Within DFT-HSE06, an In atom (bonded to 5 O at 2.00 to 2.47 Å and 1 S at 2.60 Å; bonded to the added S; 0.3 Å into the amorphous SiO2 from the interface) at an O vacancy with added S (charge 0; 0.7 Å into the amorphous InGaZnO4 from the interface) in a stack of non-crystalline SiO2 layer over a non-crystalline InGaZnO4 underlayer (remark: one small model of the interface) is found to have an intrinsic-atomic-orbital (IAO) charge of In (ground state) of 1.21 e.